PET-MAD-S 1.6 (machine-learned potential) gives Zn₄Li₄Sb₃P (space group #215) a volume of 20 Å³ per atom. GFN1-xTB (tight binding) gives Ga4AlP2As3 (space group Cm) a volume of 23 Å³ per atom.